Calculated properties

Compound; Case; Theory; Remark; Result
one C atom on free-standing monolayer h-BN with a four-atom hole (one B and its three neighbours); -; RPBE-D3(0) on r2SCAN+rVV10 geometries; "r2SCAN+rVV10 missed the one such barrier measured; bonds of the sheet break open; the top is no saddle, but the path's highest minimum; partly strain, at r2SCAN+rVV10's lattice constant"; "E(TS) − E(sheet) − E(free atom) for passage through the sheet -5.38 eV; transition-state energy for passing through, relative to an adatom on the pristine sheet -4.35 eV"
surface reaction (CH3)3CNH2* → CH3C(CH2)(CH3)NH2* + H* over Ru(0001) in the presence of 2.5 adsorbed acac groups per nm²; 1.59 nm² cell, acac: acetylacetonate; harmonic transition-state theory on rev-vdW-DF2; "this method missed its lab check on clean surfaces' barriers; any barrier to entering the layer is left out; may be too fast, as any rise to the separated fragments isn't counted"; log10(sr) at 300 °C, with sr the reactive sticking coefficient without blocking by the layer -1.5
hydroxylated α-cristobalite SiO2(101) (single silanols, 4.9 OH/nm²); "band of the rock of CH3 bonded to Si (mixed with the antisymmetric Si-C stretch of CH3 bonded to Si; the 3rd highest in wavenumber of 3 such; one mode per cell) at the reacting site before the step O-SiMe3* + BCl3 → O-BCl2* + SiMe3Cl (earlier: SiMe3(NMe2) binds at O-H and loses NMe2 as HNMe2), 1.6 nm² per periodic cell"; rev-vdW-DF2; such values missed their lab check in r2SCAN+rVV10; harm. freq. 678 cm^-1
gaseous Al(OH)(Me-amd)2; name: bis(N,N'-dimethylacetamidinato)(hydroxo)aluminium; binary-encounter-Bethe (BEB) theory on G0W0 levels//ωB97X-D3(BJ); not checked against measurements; "total cross section for ionization by electron impact at 50 eV 34.9 Å²; total cross section for ionization by electron impact at 70 eV 37.0 Å²; total cross section for ionization by electron impact at 100 eV 36.1 Å²; total cross section for ionization by electron impact at 200 eV 28.7 Å²; total cross section for ionization by electron impact at 500 eV 16.9 Å²; total cross section for ionization by electron impact at 1000 eV 10.2 Å²"